Simulation summary

PET-MAD-S 1.6+D3(BJ) (machine-learned potential) run on Bi2 Sb2 Sc2 Te9 [Cm, monoclinic] finished: shear modulus (Hill average) = 16.96 GPa, Young's modulus (Hill average) = 42.17 GPa, Poisson's ratio (Hill average) = 0.243
SevenNet-l3i5 (machine-learned potential) run on Ti4FeAl2O [P-3m1] finished: shear modulus (Hill average) = 39.58 GPa, Young's modulus (Hill average) = 105.3 GPa, elastic constant C11 = 145.8 GPa, elastic constant C12 = 84.80 GPa, elastic constant C13 = 70.04 GPa, elastic constant C33 = 190.5 GPa
PET-OMat-S+D3(BJ) (machine-learned potential) run on Ga5 In1 Se3 Te3 [Cm, monoclinic] finished: shear modulus (Hill average) = 15.64 GPa, Young's modulus (Hill average) = 38.90 GPa, Poisson's ratio (Hill average) = 0.243
MACE-MPA-0 (machine-learned potential) run on C2 Cr2 Ta1 [R-3m, rhombohedral] finished: shear modulus (Hill average) = 126.1 GPa, Young's modulus (Hill average) = 325.8 GPa, elastic constant C11 = 490.6 GPa, elastic constant C12 = 126.9 GPa, elastic constant C13 = 159.7 GPa, elastic constant C33 = 478.5 GPa
MACE-MPA-0 (machine-learned potential) run on Ba1 La2 O6 Sn1 [R-3, rhombohedral] finished: shear modulus (Hill average) = 42.74 GPa, Young's modulus (Hill average) = 111.0 GPa, elastic constant C11 = 186.7 GPa, elastic constant C12 = 85.28 GPa, elastic constant C13 = 39.13 GPa, elastic constant C33 = 144.7 GPa
MACE-MPA-0 (machine-learned potential) run on Ca1 Cl6 Sn1 [P312, trigonal] finished: shear modulus (Hill average) = 9.61 GPa, Young's modulus (Hill average) = 24.44 GPa, elastic constant C11 = 28.12 GPa, elastic constant C12 = 9.67 GPa, elastic constant C13 = 12.47 GPa, elastic constant C33 = 37.56 GPa
MACE-MPA-0+D3(BJ) (machine-learned potential) run on Bi2OS2 [P4/nmm] finished: shear modulus (Hill average) = 29.53 GPa, Young's modulus (Hill average) = 78.30 GPa, elastic constant C11 = 137.6 GPa, elastic constant C12 = 86.85 GPa, elastic constant C13 = 39.28 GPa, elastic constant C33 = 97.72 GPa
MACE-MPA-0 (machine-learned potential) run on Nb1 Pt8 [I4/mmm, tetragonal] finished: shear modulus (Hill average) = 77.46 GPa, Young's modulus (Hill average) = 211.3 GPa, elastic constant C11 = 369.0 GPa, elastic constant C12 = 185.9 GPa, elastic constant C13 = 223.1 GPa, elastic constant C33 = 332.5 GPa
PET-OMat-S (machine-learned potential) run on Al5 Co1 Rh2 W2 [P1, triclinic], P1 configuration finished: shear modulus (Hill average) = 72.99 GPa, Young's modulus (Hill average) = 191.6 GPa, highest zone-centre vibration of the computed cell = 388.7 cm⁻¹, energy relative to the C2/m order = -0.119 meV/atom, Poisson's ratio (Hill average) = 0.313, longitudinal speed of sound in a polycrystal = 5.445 km/s
PET-MAD-S 1.6+D3(BJ) (machine-learned potential) run on CuIn3P2Te2 [P-4m2] finished: shear modulus (Hill average) = 24.29 GPa, Young's modulus (Hill average) = 63.91 GPa, elastic constant C11 = 95.82 GPa, elastic constant C12 = 28.86 GPa, elastic constant C13 = 48.25 GPa, elastic constant C33 = 78.18 GPa
MACE-MPA-0 (machine-learned potential) run on Hf1 Mg3 Pt6 Ti2 [Cmmm, orthorhombic] (remark: doubtful: it relaxed to a cell whose proportions differ from the given one's by over 8%) finished: shear modulus (Hill average) = 36.34 GPa, Young's modulus (Hill average) = 98.50 GPa, Poisson's ratio (Hill average) = 0.355, longitudinal speed of sound in a polycrystal = 3.552 km/s, transverse speed of sound in a polycrystal = 1.683 km/s, elastic Debye temperature = 222.1 K
r²SCAN run on Ni2 O6 Sc1 Ta1 [R3, rhombohedral] finished: shear modulus (Hill average) = 81.87 GPa, Young's modulus (Hill average) = 215.2 GPa, elastic constant C11 = 302.5 GPa, elastic constant C12 = 143.6 GPa, elastic constant C13 = 140.6 GPa
PET-OMat-S (machine-learned potential) run on V5 Zr4 [I4/mmm, tetragonal] finished: shear modulus (Hill average) = 14.52 GPa, Young's modulus (Hill average) = 41.66 GPa, elastic constant C11 = 136.0 GPa, elastic constant C12 = 86.30 GPa, elastic constant C13 = 87.29 GPa, elastic constant C33 = 161.7 GPa
r²SCAN run on K1 P2 Tl1 Zn2 [P-3m1, trigonal], using the RbTlZn2P2 cell parameters finished: shear modulus (Hill average) = 26.35 GPa, Young's modulus (Hill average) = 64.50 GPa, elastic constant C11 = 117.0 GPa, elastic constant C12 = 35.67 GPa, elastic constant C13 = 9.84 GPa
GGA-PBEsol run on Pd1 Se2 [Pa-3, cubic] finished: shear modulus (Hill average) = 24.07 GPa, Young's modulus (Hill average) = 66.70 GPa, elastic constant C11 = 123.2 GPa, elastic constant C12 = 83.84 GPa, elastic constant C44 = 27.52 GPa, Poisson's ratio (Hill average) = 0.385
rVV10 run on Br2 Ge1 La2 [R-3m, rhombohedral] finished: shear modulus (Hill average) = 15.21 GPa, Young's modulus (Hill average) = 38.67 GPa, elastic constant C11 = 67.55 GPa, elastic constant C12 = 19.83 GPa, elastic constant C13 = 16.17 GPa